DFT results

Crystal & Symmetry & System & Functional & Remark & Defect formation enthalpy ΔH$_{f}$ [eV] \\
\hline
cassiterite (tin(IV) oxide) & - & neutral hydrogen at an interstitial site, 24-atom host supercell, Sn-rich regime & PBEsol+D3(BJ) & doubtful: it includes the strain energy of another functional's geometry & -0.08 \\
Hf$_{2}$ZrS$_{3}$Se$_{3}$ & P3m1, #156 & neutral zirconium-on-hafnium antisite defect (site 1 of 2), 36-atom cell, μ$_{i}$ = μ$_{i}$(pure element) & PBE+D3(BJ) & - & 0.04 \\